Compound & Functional & Remark & Penetration transition-state energy vs. free atom [eV] & Transition-state energy of through-layer migration, bulk scandium as reference [eV] & Transition-state energy of through-layer migration, adatom on the pristine layer as reference [eV] \\
\hline
one Sc atom on free-standing monolayer 1T-TiS2 with two S vacancies, one in each face and as close as they can be & r2SCAN+rVV10 & this method missed its lab check; the empty opening is metastable & -4.42 & -0.23 & 1.75 \\